First-principles data

Y2Zr2O7 [Fd-3m]
functional: r²SCAN
net magnetic moment μ: 0.0 μ_B/atom

NiIr3 [I4/mmm]
functional: r²SCAN
net magnetic moment μ: 0.3 μ_B/atom

ScIr3B [Pm-3m]
functional: r²SCAN+rVV10
net magnetic moment μ: 0.0 μ_B/atom

Cu3TlSe2 [C2/m]
functional: r²SCANh
net magnetic moment μ: 0.0 μ_B/atom

Cu3PO4 [P-3m1]
functional: r²SCANh
net magnetic moment μ: 0.0 μ_B/atom

Nb7Ti [I4/mmm]
functional: LDA
net magnetic moment μ: 0.0 μ_B/atom

InNaTe2 [I-42d]
functional: r²SCAN
net magnetic moment μ: 0.0 μ_B/atom

In31NiTe16S32 [Cm]
functional: r²SCAN+rVV10
remark: the magnetic order is undecided
net magnetic moment μ: 0.0 μ_B/atom

tapiolite-(Mn) (Ta2MnO6)
functional: r²SCAN
net magnetic moment μ: 0.0 μ_B/atom

Ti4ScN5 [Immm]
functional: r²SCAN
net magnetic moment μ: 0.0 μ_B/atom

NbTi5O12 [C2/m]
functional: r²SCAN
remark: the magnetic order is undecided
net magnetic moment μ: 0.1 μ_B/atom

Ti2Sc2O7 [Fd-3m]
functional: r²SCAN+rVV10
net magnetic moment μ: 0.0 μ_B/atom

TiCeBa4O8 [Cmmm]
functional: r²SCAN
net magnetic moment μ: 0.0 μ_B/atom

Sc3Ge4 [Cmcm]
functional: revTPSS
net magnetic moment μ: 0.0 μ_B/atom

tetradymite (Bi2Te2S) [R-3m]
functional: r²SCAN+rVV10
net magnetic moment μ: 0.0 μ_B/atom

Mn16Rh15AgSi16 [Cm]
functional: GGA-PBEsol
net magnetic moment μ: 1.1 μ_B/atom

Ga7Bi24TlO48 [Cm]
functional: r²SCANh
net magnetic moment μ: 0.0 μ_B/atom

Ga7SbP8Se32 [I222]
functional: optB86b-vdW
net magnetic moment μ: 0.0 μ_B/atom

Ce3AlN [Pm-3m]
functional: GGA-PBEsol
net magnetic moment μ: 0.4 μ_B/atom

CdGeN2 [I-42d]
functional: r²SCAN
net magnetic moment μ: 0.0 μ_B/atom

BiPS4 [Ibca]
functional: r²SCAN+rVV10
net magnetic moment μ: 0.0 μ_B/atom

MgAg2GeSe4 [I-4]
functional: r²SCAN+rVV10
net magnetic moment μ: 0.0 μ_B/atom

Zr6GaN4 [Cmcm]
functional: r²SCAN
net magnetic moment μ: 0.0 μ_B/atom

GaGdO3 [Pnma]
functional: HSE
net magnetic moment μ: 0.0 μ_B/atom